K2Pd2CoS4 in Fmmm
functional: MACE-MPA-0 (machine-learned potential)
remark: without LO-TO splitting
maximum zone-center phonon frequency (no LO-TO splitting): 346 cm⁻¹

Ta5NbW6 in Immm
functional: PET-MAD-S 1.6 (machine-learned potential)
remark: without LO-TO splitting
maximum zone-center phonon frequency (no LO-TO splitting): 198 cm⁻¹

LaYPdCu in F-43m
functional: PET-OMat-S (machine-learned potential)
remark: without LO-TO splitting
maximum zone-center phonon frequency (no LO-TO splitting): 128 cm⁻¹

VIr5 in Cmmm
functional: GGA-PBEsol
remark: without LO-TO splitting
maximum zone-center phonon frequency (no LO-TO splitting): 251 cm⁻¹

TiIrCoAl in P4mm
functional: MACE-MPA-0 (machine-learned potential)
remark: without LO-TO splitting
maximum zone-center phonon frequency (no LO-TO splitting): 370 cm⁻¹

ScPtIn2 in I4/mmm
functional: GGA-PBEsol
remark: without LO-TO splitting
maximum zone-center phonon frequency (no LO-TO splitting): 200 cm⁻¹

Y3Co2Zn in P4/mmm
functional: PET-OMat-S (machine-learned potential)
remark: without LO-TO splitting
maximum zone-center phonon frequency (no LO-TO splitting): 182 cm⁻¹

Nb2Te3 in P21/m
functional: PET-OMAD-S (machine-learned potential)
remark: without LO-TO splitting
maximum zone-center phonon frequency (no LO-TO splitting): 260 cm⁻¹